Simulation summary

At the r2SCAN level, hexagonal LaZn₅ [P6/mmm, No. 191] shows a resistivity rise at 300 K of 0.35 % per K, a resistivity at 77 K of 6.1 μΩ cm, a resistivity of 8nm wire along best of three axes at 300 K of 32 μΩ cm, a current weighted mean free path at 300 K of 6.3 nm, a Drude lifetime at 300 K of 8.4 fs and an electronic thermal conductivity by Wiedemann Franz at 300 K of 24 W/(m K). At the r2SCAN level, trigonal Ca₃Cu₂Mg₂P₄ [P-3m1, No. 164] shows a highest polar longitudinal frequency of 389 cm-1. At the r2SCAN+U level, tetragonal FMnO [P4₁2₁2, No. 92] (remark: without LO-TO splitting) shows a highest zone-center phonon frequency of 630 cm-1. According to r2SCAN, CrB-type GeY has a rms displacement along one axis at 0 K (Y) of 0.038 Å and a rms displacement along one axis at 0 K (Ge) of 0.042 Å. According to r2SCAN, LaScGe2O7 [C2] (at 600 K) has a lattice thermal conductivity (a) of 2.2 W/(m K), a lattice thermal conductivity (b) of 1.6 W/(m K) and a lattice thermal conductivity (c) of 2.2 W/(m K). According to r2SCAN with spin–orbit coupling, monoclinic BiSbTe₃ [P2₁/m, No. 11] (remark: The undoped crystal's own electrons and holes change the coefficient by 10 μV/K or more up to 10¹⁸ per cm³ at 300 K, up to 10²⁰ at 600 K and up to 10²⁰ at 900 K, and the second set's often at heavier doping and lower temperature too. Those values, of which some even have their sign reversed, hang on the gap, and on giving electrons and holes the same relaxation time. r2SCAN usually makes a gap too narrow. HSE06 gives these bands a gap of 0.33 eV) has a undoped Seebeck coefficient (third, 300 K) of -80 μV/K, a undoped Seebeck coefficient (third, 600 K) of 33 μV/K and a undoped Seebeck coefficient (third, 900 K) of 77 μV/K. At the r2SCAN level, calcium ferrite-type Al₂MgO₄ (absolute temperature 300 K) shows a median speed (heat carriers along the best direction) of 3.8 km/s and a median lifetime (heat carriers along the best direction) of 1.6 ps. According to r2SCAN+rVV10, Rb4SiTe4 [P42/nmc] (at 300 K) has a frequency below which heat is carried (50%) of 21 cm-1 and a frequency below which heat is carried (90%) of 46 cm-1. According to r2SCAN+rVV10, orthorhombic CsGdSe₃Zn [Cmcm, No. 63] has a formation energy of -1.64 eV/atom. At the r2SCAN+rVV10 level, tetragonal In₂Se₂Te [I4₁md, No. 109] shows a nearest neighbours (In–Se) of 2.59 Å and a nearest neighbours (In–Te) of 2.74 Å. At the r2SCAN+U and HSE06 level, cubic F₆MnRb₂ shows an electronic permittivity of 2.12, an ionic permittivity of 2.78, a refractive index of 1.46, a birefringence of 0.000, a reflectance below the gap of 0.034 and an electronic polarisability of 9.85 Å³ per formula unit. In the lab, F6MnRb2 (hexagonal, K2MnF6 type, P63mc) shows a refractive index of 1.5 (approximate, mean of weakly birefringent crystal). At the r2SCAN level, rhombohedral CN₄Ti₅ [R-3m, No. 166] shows a resistivity rise at 300 K of 0.45 % per K, a resistivity at 77 K of 1.3 μΩ cm, a resistivity of 8nm wire along best of three axes at 300 K of 28 μΩ cm, a current weighted mean free path at 300 K of 4.3 nm, a Drude lifetime at 300 K of 6.1 fs and an electronic thermal conductivity by Wiedemann Franz at 300 K of 38 W/(m K). At the HSE06 with spin–orbit coupling level, monoclinic BiIrP [P2₁/c, No. 14] shows a undoped Seebeck coefficient (300 K) of 144 μV/K, a undoped Seebeck coefficient (600 K) of 71 μV/K and a undoped Seebeck coefficient (900 K) of 31 μV/K. According to r2SCAN, B2 RhZn has a phonon energy below which half of the resistivity at 77 K lies of 12 meV. According to r2SCAN, tetragonal Cu₆S₈TaV [P-4m2, No. 115] has a vibrational free energy (50 K) of 40 meV/atom, a vibrational free energy (100 K) of 37 meV/atom, a vibrational free energy (200 K) of 21 meV/atom, a vibrational free energy (298 K) of -5 meV/atom, a vibrational free energy (600 K) of -125 meV/atom and a vibrational free energy (1000 K) of -342 meV/atom. At the r2SCAN+U level, ilmenite-type MnO₃Zn shows an energy above hull of 8 meV/atom and a density of 5.72 g/cm³.